{"compound": "Si(100)(2×1) with two Cl atoms per dimer (one on each Si)", "system": "etch step (*Si)2(*SiCl)SiCl + ClF(g) → (*Si)2SiClF + *SiCl2 (ClF breaking the Si-Si dimer bond), 1.18 nm² cell", "method": "r2SCAN+rVV10", "remark": "not checked against measurements; the molecule's second half may instead land elsewhere or escape", "reaction energy (from the separated reactants to the product) [eV]": -3.85}
{"compound": "otherwise clean Si0.5Ge0.5(001)-2×1, strained to the lattice of Si (−2.0%)", "system": "reaction SiHCl2* → SiHCl* + Cl* (decomposition of an adsorbed fragment; the group's Cl moves to a surface Si atom that is three or more bonds from its site, and its Si atom bonds to a surface Si atom that is two bonds from its site) at the two atoms of one dimer (Si-SiHCl2 and Si-H), 2.36 nm² cell", "method": "RPBE//r2SCAN+rVV10", "remark": "not checked against measurements; a state with two lone dangling bonds may have a lower, spin-polarized form; one random arrangement of the alloy", "reaction energy [eV]": -0.34}
{"compound": "Ni(CH2CHCH2)2(ads) → Ni(CH2CHCH2)(CH2CHCH)(ads) + H(ads) on Ni-terminated δ-Ni2Si(100) (axes b < a < c)", "method": "optB88-vdW//rev-vdW-DF2", "remark": "this method puts whole depositions too far uphill", "reaction energy (each species adsorbed separately) [eV]": 0.36}
{"compound": "reaction Al(EtCp)I* → Al(EtCp)* + I* on Al-terminated Ni2Al3(10-11)", "method": "rev-vdW-DF2", "remark": "this method puts whole depositions too far uphill", "reaction energy (each species adsorbed separately) [eV]": -0.28}
{"compound": "Ge(100)(2×1) with two H atoms per dimer (one on each Ge)", "system": "etch step (*Ge)2(*GeH)GeBr + HBr(g) → (*Ge)(*GeH)GeBr2 + *GeH (HBr breaking the Ge-Ge back bond), 1.28 nm² cell", "method": "rev-vdW-DF2//r2SCAN+rVV10", "remark": "not checked against measurements", "reaction energy (from the separated reactants to the product) [eV]": 0.04}
{"compound": "MgAl2O4 glass", "system": "reaction Mg-O + HF → Mg-F + H-O of one molecule with one Mg-O bond, at one 2.09 Å bond picked as typical, with the attacked Mg bonded to 4 O, and the leaving O to 2 Al and 2 Mg at angles of 84°, 102° and 129° to the bond", "method": "r2SCAN on r2SCAN+rVV10 geometries", "remark": "the same calculation in r2SCAN+rVV10 missed its lab check on reaction energies; a learned potential made the glass; other bonds change too; the search is unsure in glasses with a metal; the molecule falls apart with no barrier", "reaction energy (from the free gas and the empty glass, negative if favourable) [eV]": -0.76}
{"compound": "fluorinated In2O3(111) surface of the bixbyite phase at a F coverage of 3.4 nm⁻²", "system": "ligand transfer F* + Ga(NMe2)3 → NMe2* + GaF(NMe2)2, which hands NMe2 to a top In atom (originally bonded to 3 O and 3 F), 1.78 nm² cell", "method": "RPBE//r2SCAN+rVV10", "remark": "not checked against measurements; its electronic state is in doubt; the product has a lower form", "reaction energy (from the separated reactants to the separated products) [eV]": 1.39, "desorption energy of the gaseous product [eV]": 0.18}
{"compound": "amorphous As2Se3", "system": "reaction As-As + HCl → As-Cl + H-As of one molecule with one As-As bond, at one 2.48 Å bond picked as typical, with the attacked As bonded to 2 Se and 1 As, and the leaving As to 2 Se and 1 As at angles of 97° and 102° to the bond", "method": "r2SCAN+rVV10", "remark": "this method missed its lab check on reaction energies; a learned potential made the glass; the attacked bond doesn't fully break", "reaction energy (from the free gas and the empty glass, negative if favourable) [eV]": 0.36}
{"compound": "WO(C2H5)Cl3(a) → WO(C2H4)Cl3(a) + H(a) on the W(110) facet", "method": "r2SCAN+rVV10//rev-vdW-DF2", "remark": "this method puts whole depositions too far uphill", "reaction energy (each species adsorbed separately) [eV]": -1.02}
{"compound": "amorphous SiO2 with 1.4 free OH per nm²", "system": "etch step (*O)2Si(OH)2 + H2O(g) → (*O)Si(OH)3 + *OH (H2O breaking the Si-O back bond, with a neighbouring group of the surface as the proton's relay; once the site has reacted with 1 H2O), at the Si that starts bonded to O at 1.61, O at 1.63, O at 1.63 and O at 1.64 Å, whose 1.63 Å bond breaks, 1.45 nm² cell", "method": "rev-vdW-DF2//r2SCAN+rVV10", "remark": "not checked against measurements; one patch of a glass that a learned potential made; one site of one small amorphous model; other bonds change too; the surface is metastable, as it has a lower form", "reaction energy (from the separated reactants to the product) [eV]": 0.51}
{"compound": "reaction Mo(N(CH3)2)4* → Mo(CH3NCH2)(N(CH3)2)3* + H* on Si-terminated Mo5Si3(110)", "method": "r2SCAN+rVV10//rev-vdW-DF2", "remark": "this method puts whole depositions too far uphill", "reaction energy (each species adsorbed separately) [eV]": -0.49}
{"compound": "the reaction N2H4* → NH2NH* + H* on Ir(111) precovered with 2.9 CH2CHCH2 per nm²", "system": "1.03 nm² cell", "method": "r2SCAN+rVV10//rev-vdW-DF2", "remark": "not checked against measurements; the layer rearranges into a higher form than its reference, and a lower one may exist", "reaction energy (each species adsorbed separately) [eV]": -0.52}
{"compound": "bond-breaking step that turns adsorbed AlCl3F into adsorbed AlCl3 plus fluorine adatom on Al/Ru-terminated RuAl(110)", "method": "RPBE//rev-vdW-DF2", "remark": "this method puts whole depositions too far uphill", "reaction energy (each species adsorbed separately) [eV]": 0.41}
{"compound": "CH2CH(a) → CH2C(a) + H(a) on the Rh(100) facet", "method": "optB88-vdW//rev-vdW-DF2", "remark": "not checked against measurements", "reaction energy (each species adsorbed separately) [eV]": -0.32}
{"compound": "step SiH4* → SiH3* + H* on Cl-precovered CsCl-type RuSi(110) (Ru/Si termination, 8.2 Cl nm⁻²)", "system": "0.97 nm² cell", "method": "optB88-vdW//rev-vdW-DF2", "remark": "not checked against measurements; the surface itself rearranges; the layer rearranges into a lower form than its reference; the layer has a lower arrangement that the search missed; the search may have missed a lower arrangement of the layer", "reaction energy (each species adsorbed separately) [eV]": 0.27}
{"compound": "reaction Ru(dmbd)(CO)3* → Ru(CH3C(CH)C(CH2)CH3)(CO)3* + H* on Ru(10-15)", "system": "dmbd: 2,3-dimethylbutadiene", "method": "rev-vdW-DF2", "remark": "this method puts whole depositions too far uphill", "reaction energy (each species adsorbed separately) [eV]": -0.71}
{"compound": "SnO2 glass", "system": "reaction Sn-O + H2 → Sn-H + H-O of one molecule with one Sn-O bond, at one 1.93 Å bond picked for a low transition state and for a low product, with the attacked Sn bonded to 5 O, and the leaving O to 2 Sn at an angle of 128° to the bond", "method": "rev-vdW-DF2 on r2SCAN+rVV10 geometries", "remark": "the same calculation in r2SCAN+rVV10 missed its lab check on reaction energies; a learned potential made the glass; the search is unsure in glasses with a metal; reducing the cations instead may be far more favourable; the attacked bond doesn't fully break", "reaction energy (from the free gas and the empty glass, negative if favourable) [eV]": -0.67}
{"compound": "the reaction Al(CH3)2(Cp)* → Al(CH3)(Cp)* + CH3* on Al/Cu-terminated θ-CuAl2(101)", "method": "rev-vdW-DF2", "remark": "this method puts whole depositions too far uphill", "reaction energy (each species adsorbed separately) [eV]": -0.08}
{"compound": "CuCl (110)", "system": "ligand transfer Cl* + Zn(CH3)2 → CH3* + ZnCl(CH3), which hands CH3 to a top Cu atom (originally bonded to 3 Cl), 1.60 nm² cell", "method": "rev-vdW-DF2//r2SCAN+rVV10", "remark": "not checked against measurements; the product has a lower form; the whole slab distorted, so it may not be the real surface", "reaction energy (from the separated reactants to the separated products) [eV]": 0.70, "desorption energy of the gaseous product [eV]": 1.02}
{"compound": "reaction CuCl* + H* → Cu* + HCl* on Al/Cu-terminated η2-CuAl(001) (axes b < c < a)", "method": "r2SCAN+rVV10//rev-vdW-DF2", "remark": "this method puts whole depositions too far uphill", "reaction energy (each species adsorbed separately) [eV]": 2.10}
{"compound": "reaction Hf(CH3O)(MeCp)* → Hf(CH3O)* + (MeCp)* on Si-terminated HfSi(210) (axes b < c < a)", "method": "optB88-vdW//rev-vdW-DF2", "remark": "this method puts whole depositions too far uphill", "reaction energy (each species adsorbed separately) [eV]": 1.53}
{"compound": "the reaction AlH(Cp)* → AlH* + (Cp)* on Al-terminated NiAl(100)", "method": "rev-vdW-DF2", "remark": "this method puts whole depositions too far uphill; an adsorbate's ring lies on the surface, and has nearly left its metal", "reaction energy (each species adsorbed separately) [eV]": -0.63}
{"compound": "the reaction Ta((CH3)3CN)(N(CH3)2)3(NH2)* + H* → Ta((CH3)3CN)(N(CH3)2)2(NH2)* + HN(CH3)2* on N-terminated ε-TaN(10-11)", "method": "r2SCAN+rVV10//rev-vdW-DF2", "remark": "this method puts whole depositions too far uphill", "reaction energy (each species adsorbed separately) [eV]": -1.12}
{"compound": "(100) ScF3 at the fivefold site", "system": "ligand transfer F* + TiCl4 → Cl* + TiFCl3, which hands Cl to a top Sc atom (originally bonded to 5 F; already with 1 Cl in place of as many F), 1.62 nm² cell", "method": "rev-vdW-DF2//r2SCAN+rVV10", "remark": "not checked against measurements; other bonds change too", "reaction energy (from the separated reactants to the separated products) [eV]": 0.07}
{"compound": "the reaction Zr(CH3)2Cp2* + H* → Zr(CH3)2(Cp)* + CpH* on Si-terminated ZrSi2(021) (axes c < a < b)", "method": "rev-vdW-DF2", "remark": "this method puts whole depositions too far uphill", "reaction energy (each species adsorbed separately) [eV]": -0.26}
{"compound": "reaction HfH(NH2)CpCl* → HfHCpCl* + NH2* on Hf/N-terminated HfN(100)", "method": "RPBE//rev-vdW-DF2", "remark": "this method puts whole depositions too far uphill", "reaction energy (each species adsorbed separately) [eV]": 0.66}
{"compound": "elementary reaction NH2* → NH* + H* on Si-terminated WSi2(112) (tetragonal phase) at a preadsorbed Si coverage of 14.5 nm⁻²", "system": "1.24 nm² cell", "method": "optB88-vdW//rev-vdW-DF2", "remark": "not checked against measurements; the surface itself rearranges; an adsorbed state may be short-lived; the search may have missed a lower arrangement of the layer", "reaction energy (each species adsorbed separately) [eV]": -0.86}
{"compound": "bare α-Al2O3(1-102)", "system": "etch step *OH + *OH → *O + H2O(g) (H2O forming from OH and a neighbouring OH; once the site has reacted with 2 HCl), 1.22 nm² cell", "method": "RPBE//r2SCAN+rVV10", "remark": "not checked against measurements; other bonds change too; the initial surface may have a lower form", "reaction energy (to the separated products, at the best site found) [eV]": 2.10}
{"compound": "the reaction N(CH3)2* → CH3NCH2* + H* on Si-terminated MnP-type RhSi(011) (axes b < a < c) precovered with 12.6 Si per nm²", "system": "1.58 nm² cell", "method": "RPBE//rev-vdW-DF2", "remark": "not checked against measurements; the surface itself rearranges; the search may have missed a lower arrangement of the layer", "reaction energy (each species adsorbed separately) [eV]": 0.01}
{"compound": "SiClI2* → SiClI* + I* on the Ni/Si-terminated NiSi(010) surface (lattice parameters b < a < c)", "method": "optB88-vdW//rev-vdW-DF2", "remark": "not checked against measurements", "reaction energy (each species adsorbed separately) [eV]": -0.83}
{"compound": "adsorbate-free InP(110)", "system": "etch step (*Br)(*P)InBr2 → the surface without it + InBr3(g) (InBr3 leaving; once the site has reacted with 3 Br2), 1.47 nm² cell", "method": "RPBE//r2SCAN+rVV10", "remark": "not checked against measurements; it's only for a move to another site", "reaction energy (to the adsorbed products, before desorption) [eV]": -0.32}
{"compound": "(11-20)-oriented 4H-SiC with an otherwise H-saturated surface", "system": "reaction CH3* + H* → CH2* + H2(g) (elimination from an adsorbed fragment; the group's H leaves with the other site's H) at two bonded surface atoms (Si-CH3 and C-H), 1.07 nm² cell", "method": "RPBE//r2SCAN+rVV10", "remark": "not checked against measurements; the path's product lies well above the lowest", "reaction energy (to the separated products) [eV]": 3.90, "reaction energy (to the adsorbed products, before desorption) [eV]": 3.93, "desorption energy of the gaseous product [eV]": -0.03}